Simulation summary

Compound & Symmetry & Case & Method & Density of states within about 0.2 eV of the Fermi energy [states/eV per atom] \\
\hline
BaCoSi2 & - & (100) film, about 10 Å thick (on the ordered crystal's own axes) & r2SCAN & 0.707 \\
trigonal Ni2Ag2In5Bi & No. 156 & (11-20) face, film thickness 9.0 Å & LDA & 0.466 \\